First-principles data

Q: What does r²SCAN+U give for Gd₂NiO₄ in I4/mmm?
A: The electron mass m* in the basal (ab) plane is 0.61 m_e and the electron effective mass along c is 0.84 m_e.

Task: estimate the r²SCAN+rVV10 result for NaCd₂Cl₅ in Cmcm.
Answer: me*[100] 0.38 m_e, electron effective mass along c 0.43 m_e and me* along b 0.63 m_e

Q: What does r²SCAN+rVV10 give for AuPuBr₆ in C2/m?
A: The [10−1]-direction electron mass is 1.6 m_e and the [101]-direction electron mass is 16 m_e.

Q: What does DFT (r2SCAN) give for TlBeMnS₃ in Cmcm?
A: The me*[100] is 0.60 m_e, the me* along b is 1.6 m_e and the electron effective mass along c is 13 m_e.

Task: estimate the DFT (r2SCAN) result for Au2ScO4 in C2/c.
Answer: electron m* at 12° relative to the a–b plane normal 2.5 m_e, me* along b 3.7 m_e and effective electron mass at 12° to the a direction 3.8 m_e

Task: estimate the r²SCAN+rVV10 result for HgAlSeBr in P3m1.
Answer: electron mass m* in the basal (ab) plane 0.28 m_e and electron effective mass along c 0.62 m_e

Task: estimate the r²SCAN+rVV10 result for Sr2TeSe in R3m.
Answer: electron mass m* in the basal (ab) plane 0.46 m_e and electron effective mass along c 0.90 m_e

Q: What does DFT (r2SCAN) give for NaPtAlO₄ in Imma?
A: The me* along b is 1.1 m_e, the me*[100] is 1.3 m_e and the electron effective mass along c is 1.7 m_e.

Task: estimate the r²SCAN+U result for BaSrCrO4 in P21/m.
Answer: electron effective mass at 7° from [101] 1.3 m_e, electron effective mass at 19° from [10−1] 1.9 m_e and me* along b 4.3 m_e

Q: What does DFT (r2SCAN) give for BaGe₇P₁₂ in R-3?
A: The electron mass m* in the basal (ab) plane is 1.0 m_e and the electron effective mass along c is 0.60 m_e.

Task: estimate the DFT (r2SCAN) result for CsK₃As₂O₅ in Cm.
Answer: electron effective mass at 10° from [101] 0.88 m_e, me* along b 1.6 m_e and electron effective mass along a direction 23° from [001] 2.8 m_e

Task: estimate the r²SCAN+rVV10 result for LaBiSe₃ in Pnma.
Answer: me* along b 0.67 m_e, electron effective mass along c 1.2 m_e and me*[100] 2.4 m_e